{"compound": "Ga3AsP2(100) slab", "space_group": "Cmc21, #36", "system": "d_slab = 11.6 Å", "method": "GGA-PBEsol", "ionization potential [eV]": 5.27}
{"compound": "hexagonal delafossite CuScO2(11-20) slab", "system": "d_slab = 8.0 Å", "method": "GGA-PBE", "ionization potential [eV]": 4.01}